We ran r2SCAN+rVV10 on Tl$_{2}$Ag$_{3}$InTe$_{4}$ in P2$_{1}$/m and found that its bulk modulus B is 34 GPa.

We ran r2SCAN+D4 on Bi$_{3}$AlO$_{6}$ in R3 and found that its net magnetization is 0.00 μB per atom.

When AlB2-type MoB$_{2}$ is calculated with DFT (r2SCAN), the crystal density is 7.45 g/cm³, the energy relative to competing phases is 177 meV per atom and the DOS at the Fermi level is 0.49 per eV per atom. When it is measured, the density is 7.78 g/cm³ (AlB2 type, X-ray density).

We ran DFT (r2SCAN) on CsNiO in Cmcm and found that its largest atomic magnetic moment is 0.63 Bohr magnetons, its μ_0M_s is 0.00 T and its energetic preference for ferromagnetism over the lowest-lying alternative ordering is -12 meV per magnetic atom.

We ran DFT (r2SCAN) on TcGaGe in I4mm and found that its net magnetization is 0.00 μB per atom.

We ran DFT (r2SCAN) on MgHfN$_{2}$ in I4$_{1}$/amd and found that its net magnetization is 0.00 μB per atom.

We ran DFT (r2SCAN) on Os2HfGe in Fm-3m and found that its crystal density is 17.06 g/cm³, its energy relative to competing phases is 187 meV per atom, its E$_{coh}$ is 6.93 eV/atom and its DOS at the Fermi level is 0.03 per eV per atom.

We ran r2SCAN+D4 on P$_{4}$S$_{3}$Br$_{2}$ in P2$_{1}$/m and found that its mean atomic volume is 27.9 Å³/atom.

When skutterudite IrP$_{3}$ in Im-3 is calculated with DFT (r2SCAN), the crystal density is 7.28 g/cm³, the energy relative to competing phases is -125 meV per atom and the E$_{coh}$ is 5.07 eV/atom. Experiment gives IrP3 (Im-3) a density of 7.36 g/cm³ (skutterudite, 298 K, X-ray density).

We ran r2SCAN+rVV10 on Cu(NO3)2 in P21/c and found that its crystal density is 2.99 g/cm³, its energy relative to competing phases is 30 meV per atom and its E$_{coh}$ is 3.81 eV/atom.

When Mn$_{2}$PtAl$_{2}$ in Cmmm is calculated with r2SCAN+rVV10, the net magnetization is 0.00 μB per atom.

We ran r2SCAN+rVV10 on alpha-CoI2 in P-3m1 and found that its mean atomic volume is 30.6 Å³/atom.